Computed values

Formula; Space group; System; Functional; Remark; Result
NaAgAl2Se4; I-4; -; DFT-PBEsol; -; compression modulus 47 GPa
WRu3CoSi5; P4mm; (110) surface, 8.2 Å film; r2SCAN+rVV10; doubtful: the k-mesh, or the interpolation on it, may be too coarse; work function 4.89 eV
AlPd2ScSr(100) surface; I-4m2; 8.5-Å-thick slab; r2SCAN+D3(BJ)-ATM; -; specific surface energy 1.23 J/m²
Cl6KLiMn; P312; -; PET-OMat-S (machine-learned potential); -; compression modulus 14 GPa